Al (aluminum) (Fm$\bar{3}$m), H$_\text{i}$–V$_\text{Al}$ complex by r²SCAN + defect scattering theory → dilute-limit defect resistivity per at.% 2.24 μΩ cm per at.%
PtAl (P2$_{1}$3), one added atom of aluminum, in a Pt site, the original Pt pushed off it by LAK + defect scattering theory (remark: not checked against measurements; only the initial slope, as a whole at.% may add far less; may not be converged with the cell's size; a host atom left its site as it relaxed) → dilute-limit defect resistivity per at.% 71.1 μΩ cm per at.%
ZrAl (Cmcm), interstitial N next to a vacancy of Zr, in a hole beside the vacant site by r²SCAN + defect scattering theory (remark: not checked against measurements; another form has nearly the same energy) → direction-averaged residual resistivity per atomic percent in the dilute limit 51.1 μΩ cm per at.%, a-axis residual resistivity per atomic percent in the dilute limit 23.9 μΩ cm per at.%, b-axis residual resistivity per atomic percent in the dilute limit 67.5 μΩ cm per at.%, Δρ$_{0}$,c per at.% in the dilute limit 61.8 μΩ cm per at.%
Al3Ni (Pnma), interstitial C next to a vacancy of Al, vacancy on the 4c Al site by PBEsol + defect scattering theory (remark: not checked against measurements) → direction-averaged residual resistivity per atomic percent in the dilute limit 30.9 μΩ cm per at.%
CoSi$_{2}$ (cobalt disilicide) (Fm$\bar{3}$m), F$_\text{i}$, displacing one Co atom from its lattice site by PBEsol + defect scattering theory (remark: not checked against measurements; less reliable, as a host atom has left its site) → dilute-limit defect resistivity per at.% 27.9 μΩ cm per at.%
Al2La (Fd-3m), interstitial C next to a vacancy of La by r²SCAN + defect scattering theory (remark: not checked against measurements; a host atom left its site as it relaxed) → dilute-limit defect resistivity per at.% 67.4 μΩ cm per at.%
HfAl (Cmcm), C at a vacancy of Al near Al on Hf's site by LAK + defect scattering theory (remark: not checked against measurements; another form has nearly the same energy) → direction-averaged residual resistivity per atomic percent in the dilute limit 53.9 μΩ cm per at.%
CaSi$_{2}$ (calcium disilicide) (R$\bar{3}$m), Cl$_\text{i}$–V$_\text{Ca}$ complex by LAK + defect scattering theory (remark: not checked against measurements) → direction-averaged residual resistivity per atomic percent in the dilute limit 89.9 μΩ cm per at.%